{"formula": "monoclinic (P21/c) HfO2 with Sr on 3.12% of the cation sites and compensating vacancies on 1.56% of the O sites", "case": "clamped to the polar phase's (001) plane at +1% biaxial strain, in its own lowest orientation, one quasi-random Hf31SrO63 cell", "xc": "r2SCAN+rVV10", "effective coordination number of Sr": 5.7, "mean bond length of Sr [Å]": 2.399, "effective coordination number of Hf": 6.6, "mean bond length of Hf [Å]": 2.131, "effective coordination number of O": 3.4, "mean bond length of O [Å]": 2.133}